formula, symmetry, functional, colour CIELAB (L*), colour CIELAB (a*), colour CIELAB (b*), colour CIELAB (C*)
TiNb2Ir9, P4/mmm, r²SCAN, 83, 0.00, -2, 2
ScMg2Pd2Ga, Pmc21, r²SCAN, 83, -1, 5, 5
AgAl, P6̄m2, r²SCAN, 89, -1, -2, 2
SrPdP2, Cmcm, r²SCAN, 75, 0.00, 18, 18
ScIrPdGa, I4̄m2, r²SCAN, 75, 5, 1, 5
PtCd4, Im-3m, r²SCAN, 86, 1, 5, 6
Cu3ZrSe4, Amm2, r²SCAN, 69, -3, 10, 10
NaPd₃Si₂, Imm2, r²SCAN, 75, 3, 5, 6
D019 MoIr₃, -, r²SCAN, 82, 0.00, -2, 2
BaPt₄Ga₄, P4₂/nmc, r²SCAN, 83, -2, 9, 9
Ba₅Se₄Br, Immm, r2SCAN+rVV10, 38, -2, -10, 11
Sr₃Mg₄Pd₄, Immm, r²SCAN, 82, 2, 7, 7